Calculated properties

fluorinated monoclinic HfO2(-111), with 18.3 F per nm², Si atom (bonded to 4 F) of intact adsorbed SiF4, coverage 0.76 per nm² by HSE06 ΔSCF on r²SCAN+rVV10 geometries (remark: its lab check passed, but had no case like this; the surface is metastable, as it has a lower form) -> Si 2p3/2 core ionization energy (relative to the vacuum level of the surface with no adsorbate, calibrated using one experimental peak) 111.72 eV
hydroxylated (-111) surface of monoclinic ZrO2 with 4.5 bridging OH groups per nm², Si atom (bonded to O and 3 C) of intact adsorbed SiMe3(OMe), coverage 0.75 per nm² by PBEsol ΔSCF on r²SCAN+rVV10 geometries (remark: its lab check passed, but had no case like this; a bond of the surface opens) -> Si 2p3/2 core ionization energy (relative to the vacuum level of the surface with no adsorbate, calibrated using one experimental peak) 106.10 eV
Si(111) slab with every first-layer Si singly terminated by H, surface Si atom (bonded to H and 2 Si, and to S of the adsorbate; 0.3 Å above the adsorbate-free surface's top heavy atom) beside adsorbed atomic S, coverage 0.87 per nm² by HSE06 ΔSCF on r²SCAN+rVV10 geometries (remark: its lab check passed, but had no case like this; at best metastable, as a reacted form is lower; a bond of the surface opens) -> Si 2p3/2 core ionization energy (relative to the vacuum level of the surface with no adsorbate, calibrated using one experimental peak) 104.51 eV, Si 2p3/2 relative binding energy (substrate line set to zero) 0.45 eV
clean (100) surface of copper, Si atom (in SiH3; bonded to 3 H, and to 4 Cu of the surface; one of 2 alike) of reacted Si2H6 (split into 2 × SiH3 (on Cu)), coverage 0.99 per nm² by RPBE ΔSCF on r²SCAN+rVV10 geometries (remark: its lab check passed, but had no case like this; other products may be lower) -> Si 2p3/2 binding energy (referenced to the Fermi level, calibrated to one measured line) 100.01 eV
bare NiSi(010), in the setting Pnma, whose b is the shortest axis, Si atom (bonded to 3 C and N; one of 2 alike) of intact adsorbed SiMe3(NHSiMe3), coverage 0.44 per nm² by PBEsol ΔSCF on r²SCAN+rVV10 geometries (remark: its lab check passed, but had no case like this; the thin slab distorts; the surface is metastable, as it has a lower form; at best metastable, as a reacted form is lower) -> Si 2p3/2 binding energy (referenced to the Fermi level, calibrated to one measured line) 101.56 eV, Si 2p3/2 relative binding energy (substrate line set to zero) 1.79 eV
a-SiO2 with 2.1 OSiMe3/nm² and 2.1 OH/nm², surface Si atom (bonded to O and 2 C, and to Cl of the adsorbate; 1.1 Å below the adsorbate-free surface's top heavy atom) beside reacted BCl3 (split into CH3BCl2 (with CH3 from the slab, with no bond to the surface) and Cl (on Si)), coverage 0.69 per nm² by HSE06 ΔSCF on r²SCAN+rVV10 geometries (remark: its lab check passed, but had no case like this; one small patch, and a learned potential made the glass; the surface is metastable, as it has a lower form; other products may be lower) -> Si 2p3/2 core ionization energy (relative to the vacuum level of the surface with no adsorbate, calibrated using one experimental peak) 106.84 eV, Si 2p3/2 relative binding energy (substrate line set to zero) -1.58 eV
clean C54-TiSi2(001), surface Si atom (bonded to 4 Ti, and to Si of the adsorbate; 0.1 Å above the adsorbate-free surface's top heavy atom) beside reacted SiMe3(OMe) (split into C3H9Si (on Si and Ti) and CH3O (on Ti)), coverage 0.64 per nm² by PBEsol ΔSCF on r²SCAN+rVV10 geometries (remark: its lab check passed, but had no case like this; the thin slab distorts; the surface is metastable, as it has a lower form; other products may be lower) -> Si 2p3/2 binding energy (referenced to the Fermi level, calibrated to one measured line) 99.35 eV, Si 2p3/2 relative binding energy (substrate line set to zero) 0.19 eV
clean β-Si3N4(0001) slab, surface Si atom (bonded to 3 N, and to F of the adsorbate; 0.2 Å below the adsorbate-free surface's top heavy atom; Si-N 1.72 to 1.75 Å, Si-adsorbate F 1.58 Å) beside reacted octafluorocyclobutane (split into C4F5 (on N and Si) and 3 × F (on Si)), coverage 0.67 per nm² by PBEsol ΔSCF on r²SCAN+rVV10 geometries (remark: its lab check passed, but had no case like this; the surface is metastable, as it has a lower form; other products may be lower) -> Si 2p3/2 core ionization energy (relative to the vacuum level of the surface with no adsorbate, calibrated using one experimental peak) 107.72 eV, Si 2p3/2 relative binding energy (substrate line set to zero) 1.00 eV
bare MgO(100), Si atom (in a molecule with no bond to the surface; bonded to N and 3 C; one of 2 alike) of intact adsorbed SiMe3(NHSiMe3), coverage 0.71 per nm² by HSE06 ΔSCF on r²SCAN+rVV10 geometries (remark: its lab check passed, but had no case like this) -> Si 2p3/2 core ionization energy (relative to the vacuum level of the surface with no adsorbate, calibrated using one experimental peak) 105.42 eV
bare 4H-SiC(11-20), Si atom (in C4H12NSi; bonded to 2 C and N, and to C of the surface) of reacted SiMe3(NMe2) (split into C4H12NSi (on C and Si) and CH3 (on Si)), coverage 0.93 per nm² by PBEsol ΔSCF on r²SCAN+rVV10 geometries (remark: its lab check passed, but had no case like this; other products may be lower) -> Si 2p3/2 core ionization energy (relative to the vacuum level of the surface with no adsorbate, calibrated using one experimental peak) 106.76 eV, Si 2p3/2 relative binding energy (substrate line set to zero) 1.19 eV
bare β-Ga2O3(010), Si atom (in Cl4Si2; bonded to 2 Cl and Si, and to O of the surface; Si-Cl 2.05 to 2.09 Å, Si-Si 2.36 Å, Si-surface O 1.64 Å) of reacted Si2Cl6 (split into Cl4Si2 (on O) and 2 × Cl (on Ga)), coverage 0.73 per nm² by PBEsol ΔSCF on r²SCAN+rVV10 geometries (remark: its lab check passed, but had no case like this; the surface is metastable, as it has a lower form; other products may be lower) -> Si 2p3/2 core ionization energy (relative to the vacuum level of the surface with no adsorbate, calibrated using one experimental peak) 107.62 eV
rutile SnO2(110) hydroxylated to 4.7 terminal OH and 4.7 bridging OH per nm², Si atom (in SiH3; bonded to 3 H, and to O of the surface) of the adsorbed product of the step O-H* + SiH3(NiPr2) → O-SiH3* + HNiPr2, coverage 0.78 per nm² by PBEsol ΔSCF on r²SCAN+rVV10 geometries (remark: its lab check passed, but had no case like this; the product may have lower forms) -> Si 2p3/2 core ionization energy (relative to the vacuum level of the surface with no adsorbate, calibrated using one experimental peak) 105.95 eV